DFT results

compound  space group  functional  number of electrons in occupied 3d states per Ti atom  DOS-weighted average of E − EF over occupied Ti 3d states [eV]  number of electrons in occupied 4d states per Pd atom  DOS-weighted average of E − EF over occupied Pd 4d states [eV]  number of electrons in occupied 4d states per Ag atom  DOS-weighted average of E − EF over occupied Ag 4d states [eV]
Ag1 Pd3 Ti2  P4/mmm  r²SCAN  2.7  -2.39  9.3  -3.71  9.8  -4.62